formula; symmetry; case; method; remark; defect formation enthalpy ΔH_f [eV]
TiAl5; Cmmm; neutral H interstitial, 36-atom cell, Al-rich; PET-OMat-S (machine-learned potential); -; 0.55
SnMo3S6Se2; P3m1; neutral Se on the Mo site (Se(Mo)) (site 1 of 3), 36-atom simulation cell, with respect to the elemental phases; rVV10; -; 4.67
AuCo2Sc5; Fmmm; neutral Co on the Au site (Co(Au)), 32-atom simulation cell, with respect to the elemental phases; HSE06; doubtful: it includes the strain energy of another functional's geometry; 2.11
Sr2PtZn3Ge4; P-4m2; neutral Ge-on-Zn antisite (5-fold site), 30-atom cell, from the pure elements; r²SCAN; -; 0.48
SrBaPBr; R3m; neutral Sr vacancy (V(Sr)), 28-atom simulation cell, with respect to the elemental phases; MS0; doubtful: it includes the strain energy of another functional's geometry; 4.44
MoNb2ZrS8; Imm2; neutral H in an interstitial position (H(i)), 24-atom simulation cell, with respect to the elemental phases; r2SCAN+D3(BJ); doubtful: it includes the strain energy of another functional's geometry; -0.66
NbTa2Hf2C5; I4/mmm; neutral Nb vacancy (V(Nb)), 50-atom simulation cell, with respect to the elemental phases; PBEsol; -; 5.97
LaIrIn4; Pmma; neutral Ir vacancy, 24-atom cell, from the pure elements; r²SCAN; -; 1.46
Ga3Pt4Ba2Sb; C222; neutral Sb on the Pt site (Sb(Pt)) (site 1 of 3), 30-atom simulation cell, with respect to the elemental phases; r²SCAN; -; 0.97
Na4UO5; I4/m; neutral O vacancy (5-fold site), 40-atom cell, from the pure elements; HSE06; doubtful: it includes the strain energy of another functional's geometry; 4.89
V3Mo; Fm-3m; neutral V vacancy (next to 8 V), 32-atom cell, V-rich; HSE06; doubtful: it includes the strain energy of another functional's geometry; 2.78
AgMgCsSe2; C2/m; neutral Mg vacancy (V(Mg)), 30-atom simulation cell, with respect to the elemental phases; PBEsol; -; 3.55
Sn2PbCaO6; Amm2; neutral O vacancy (V(O)) (site 2 of 4), 30-atom simulation cell, with respect to the elemental phases; PBEsol; -; 3.11
InGa3Al4P8; R3m; neutral P vacancy (site 8 of 8), 48-atom cell, from the pure elements; SevenNet-0+D3(BJ) (machine-learned potential); -; 1.21
YLa5As6; C2/m; neutral As vacancy (V(As)) (site 1 of 2), 36-atom simulation cell, with respect to the elemental phases; LDA; doubtful: it includes the strain energy of another functional's geometry; 3.37
Sb6S4Se2Te3; -; neutral Sb vacancy (V(Sb)) (site 5 of 6) in a sheet, 30-atom simulation cell, with respect to the elemental phases; PET-OMat-S (machine-learned potential); -; 1.35
NbPtGe; P-6m2; neutral Nb vacancy, 36-atom cell, from the pure elements; rev-vdW-DF2; doubtful: it includes the strain energy of another functional's geometry; 0.38
CuNiY2C; P4/mmm; neutral C on the Ni site (C(Ni)), 30-atom simulation cell, with respect to the elemental phases; PBEsol; -; 1.81
IrCoSi4; P4/mmm; neutral Si on the Co site (Si(Co)), 24-atom simulation cell, with respect to the elemental phases; r²SCAN; -; 2.63
LaHg2Tl; Fm-3m; neutral La-on-Hg antisite, 32-atom cell, from the pure elements; PBEsol; -; 0.92
Mo3WSe4Te4; Pmm2; neutral Se vacancy (V(Se)) (next to 3 Mo), 24-atom simulation cell, with respect to the elemental phases; r2SCAN+rVV10; -; 3.29
Sc7YN8; Fm-3m; neutral Sc vacancy (V(Sc)) (site 2 of 2), 32-atom simulation cell, with respect to the elemental phases; PBEsol; -; 10.08
Ga6In2N7As; P3m1; neutral N vacancy (V(N)) (site 4 of 7), 48-atom simulation cell, with respect to the elemental phases; LDA; doubtful: it includes the strain energy of another functional's geometry; 3.59
BiBa7Sb2O2; I4/mmm; neutral H in an interstitial position (H(i)), 24-atom simulation cell, with respect to the elemental phases; r²SCAN; -; -0.57